DFT results

We ran DFT-PBEsol on ordered Cd0.25Hg0.75Te [#215] and found that its vL (polycrystal) is 2.869 km s⁻¹, its polycrystalline shear wave velocity is 1.384 km s⁻¹ and its Debye temperature from elastic constants is 142.3 K.
We ran DFT-PBEsol on weberite-type Y3TaO7 [#20] ((001) plane strained biaxially by +1.5%) and found that its me* is 1.14 m_0.
When potassium telluride (K2Te) [#225] is calculated with PBE0@PBE, the theoretical min. direct gap is 3.577 eV.
When SrInTiO4 [I4mm] (at 5 GPa) is calculated with DFT-PBEsol, the volume per atom is 12.7 Å3/atom.